Computed values

indium zinc oxide (amorphous, 1 In per 1 Zn), In atom (bonded to 5 O; 3.73 Å from the defect) at interstitial H (charge +1; as a hydroxyl; nearest metals Zn at 2.5 Å, In at 2.6 Å, In at 2.6 Å, In at 2.7 Å and In at 3.1 Å) by LAK on r2SCAN geometries (remark: such values missed their lab check, which had only other elements; a learned potential made the glass; includes a lasting rearrangement of the glass) -> ¹¹⁵In C_Q 279 MHz
bare NiSi(010), in the setting Pnma, whose b is the shortest axis, surface Ni atom (bonded to 4 Si, and to 2 C of the adsorbate; 0.1 Å above the adsorbate-free surface's top heavy atom) beside intact adsorbed RuCp2, coverage 0.89 per nm² by RPBE ΔSCF on r2SCAN+rVV10 geometries (remark: its lab check passed, but had no case like this; the thin slab distorts; the surface is metastable, as it has a lower form; partly dissociated, with a bond stretched by over 18%; its calibration, in a metal, may not carry over) -> EB(Ni 2p3/2) (EF = 0, calibrated to one experimental line) 852.96 eV
hafnium carbide (HfC) (Fm-3m), interstitial manganese atom (Mnᵢ) by DFT-r2SCAN -> q_Bader(Mn) 0.65 e, atomic magnetic moment of manganese 2.34 Bohr magnetons, trace of the relaxation volume tensor 18.7 Å3, shortest Mn-C interatomic distance 1.95 angstrom, shortest Mn-Hf interatomic distance 2.36 angstrom
ZrO₂:Ce (Pca2₁, Ce on 6.25% of cation sites), ε = +2% (biaxial), (001) film, Zr₃₀Ce₂O₆₄ SQS supercell, uniform P reversal along the tetragonal-mediated path by HSE06 on r2SCAN+rVV10 geometries (remark: the tetragonal structure is no minimum here, so the path may pass by others) -> calculated band gap Eg (at the transition state) 4.09 eV